At the rev-vdW-DF2 level, HfCl$_4$ on the bare TiC(100) surface (molecular adsorbate, areal density 0.82 nm⁻²) (remark: the same calculation in r2SCAN+rVV10 missed its lab check) shows a binding energy to the surface (negative if bound) of -2.56 eV.
At the RPBE//rev-vdW-DF2 level, MoOF$_4$ on Mo(321) (remark: the same calculation in rev-vdW-DF2 missed its lab check; some starts fell apart, so it may be short-lived) shows a ΔE$_{ads}$ (negative for stable adsorption) of -2.74 eV and a ΔE$_f$ [Mo(s), HF(g), H$_2$O(g), H$_2$(g) reference] of -4.00 eV.
According to HSE06-D3//r2SCAN+rVV10, Zr(NEtMe)4 adsorbed on bare Cu2O(111) (molecular adsorbate, areal density 0.81 nm⁻²) (remark: not checked against measurements; the surface is metastable, as it has a lower form) has a binding energy to the surface (negative if bound) of -3.76 eV.
According to HSE06-D3//r2SCAN+rVV10, MeNCH2 adsorbed on α-cristobalite SiO2(101) with 4.9 single silanols per nm² (molecular adsorbate, areal density 0.61 nm⁻²) (remark: the same calculation in r2SCAN+rVV10 missed its lab check) has a binding energy to the surface (negative if bound) of -0.81 eV.
At the optB88-vdW//rev-vdW-DF2 level, a SiHCl$_3$ adsorbate on Si-terminated CoSi$_2$(111) bearing 9.0 Cl atoms nm⁻² (slab cell with a surface area of 1.12 nm²) (remark: the same calculation in rev-vdW-DF2 missed its lab check on clean surfaces; the surface itself rearranges; may include a further rebuilding of the surface) shows a ΔE$_{ads}$ (negative for stable adsorption) of -0.43 eV and a change in E$_{ads}$ with respect to the pristine surface (positive = less strongly bound) of 0.07 eV.
According to r2SCAN+rVV10//rev-vdW-DF2, the (CH$_3$)$_3$CNH$_2$ adsorbate on Ru(0001) precovered with acetylacetonate (acac) at an areal density of 2.5 nm⁻² (1.59 nm² cell, acac: acetylacetonate) (remark: the same calculation in rev-vdW-DF2 missed its lab check on clean surfaces) has a ΔE$_{ads}$ (negative for stable adsorption) of -1.08 eV.
At the rev-vdW-DF2//r2SCAN+rVV10 level, atomic H adsorbed on a free monolayer of h-BN (0.74 adsorbates per nm²) (remark: not checked against measurements) shows a binding energy to the surface (negative if bound) of -0.07 eV and a ΔE$_{ads}$ relative to ½ H$_2$(g) of 2.36 eV.
At the HSE06-D3//r2SCAN+rVV10 level, (1,5-cyclooctadiene)(ethylcyclopentadienyl)iridium adsorbed on hydroxylated α-Al2O3(0001), with 15.3 bridging OH per nm² (molecular adsorbate, areal density 0.73 nm⁻²) (remark: not checked against measurements) shows a binding energy to the surface (negative if bound) of -1.14 eV.
At the ωB97M-V//r2SCAN+rVV10 level, Mo(NtBu)2(NMe2)2 adsorbed on Si(100)-(2×1), with one OH and one H on each dimer, and every OH on the same side of the row (molecular adsorbate, areal density 0.42 nm⁻²) (remark: not checked against measurements; at best metastable, as a reacted form is lower in r2SCAN+rVV10) shows a binding energy to the surface (negative if bound) of -1.02 eV.
At the rev-vdW-DF2 level, MoCl$_5$ on the bare TiN(100) surface (molecular adsorbate, areal density 0.86 nm⁻²) (remark: the same calculation in r2SCAN+rVV10 missed its lab check) shows a binding energy to the surface (negative if bound) of -5.74 eV.
At the rev-vdW-DF2//r2SCAN+rVV10 level, W(NtBu)2(NMe2)2 adsorbed on fluorinated monoclinic HfO2(-111), with 18.3 F per nm² (molecular adsorbate, areal density 0.57 nm⁻²) (remark: not checked against measurements; the surface is metastable, as it has a lower form; a bond of the surface opens) shows a binding energy to the surface (negative if bound) of -1.24 eV.
According to rev-vdW-DF2//r2SCAN+rVV10, SiH(NMe2)3 adsorbed on β-Si3N4(0001) with 6.0 OH and 6.0 NH per nm² (molecular adsorbate, areal density 0.67 nm⁻²) (remark: not checked against measurements; the surface is metastable, as it has a lower form) has a binding energy to the surface (negative if bound) of -0.86 eV.
At the rev-vdW-DF2 level, adsorbed SiH$_2$I$_2$ on Si-terminated NbSi$_2$(10$\bar{1}$2) (remark: this method missed its lab check; an adsorbate has partly split; some starts fell apart, so it may be short-lived) shows a ΔE$_{ads}$ (negative for stable adsorption) of -1.57 eV and a reaction energy to form it from the gases HI, SiH$_4$ and H$_2$ of -2.90 eV.
According to ωB97M-V//r2SCAN+rVV10, CoCp2 adsorbed on hydroxylated monoclinic ZrO2(-111), with 4.5 bridging OH per nm² (molecular adsorbate, areal density 0.75 nm⁻²) (remark: not checked against measurements) has a binding energy to the surface (negative if bound) of -0.98 eV.
At the r2SCAN+rVV10 level, NF$_3$ on an otherwise clean Pt(111) surface (molecular adsorbate, areal density 0.94 nm⁻²) (remark: this method missed its lab check; at best metastable, as a reacted form is lower in r2SCAN+rVV10) shows a binding energy to the surface (negative if bound) of -0.34 eV.
According to ωB97M-V//r2SCAN+rVV10, GaMe3 adsorbed on a free monolayer of MoS2 (molecular adsorbate, areal density 0.72 nm⁻²) (remark: not checked against measurements) has a binding energy to the surface (negative if bound) of -0.57 eV.